Calculated properties

Formula & Method & Remark & Result \\
\hline
VSi₂ contact to GaP(001) & r2SCAN with HSE06 band edges & this method failed a lab check: a barrier's change between two contacts on one III–V crystal; this method failed a lab check: a barrier's change between two nitrides or other such compounds on Si or Ge & barrier height Φ_Bn 1.28 eV; barrier height Φ_Bp 0.949 eV \\
hexagonal Hf(0001)/cubic CdS(111)A stack & r2SCAN+rVV10 with HSE06 band edges & this method failed a lab check: a barrier's change between two metals on one substrate & barrier height Φ_Bn -0.312 eV; barrier height Φ_Bp 2.42 eV \\
Fm-3m Cu(100) on Pnma Ca2Sn(100), fit 4 & r2SCAN+rVV10 with HSE06 band edges & this method failed a lab check: a barrier's change between two metals on one substrate & barrier height Φ_Bn 0.103 eV; barrier height Φ_Bp 0.276 eV \\
Pt(111) on PbF2(111) (fluorite structure) & r2SCAN+rVV10 with HSE06 band edges & - & barrier height Φ_Bn 3.32 eV \\